DFT results

Task: estimate the r²SCAN+rVV10 result for the etch step *Al + *OH + HI(g) → *Al-I + H2O(g) (HI turning OH into H2O) on OH-covered amorphous Al$_2$O$_3$ (7.2 nm⁻²) (1.11 nm² cell) (remark: one patch of a glass that a learned potential made; other bonds change too; the surface is metastable, as it has a lower form).
Answer: new Al–I bond length in the product 2.54 Å